Computed values

Task: estimate the ωB97M-V//ωB97X-D3(BJ) result for gaseous Pt(CO)2(PMe3) (name: dicarbonyl(trimethylphosphine)platinum).
Answer: Pt 5d share of the orbital emptied by vertical ionization 31 %, P 3p share of the orbital emptied by vertical ionization 22 %, C 2p share of the orbital emptied by vertical ionization 17 %, O 2p share of the orbital emptied by vertical ionization 11 %, P 3s share of the orbital emptied by vertical ionization 6 % and C 2s share of the orbital emptied by vertical ionization 5 %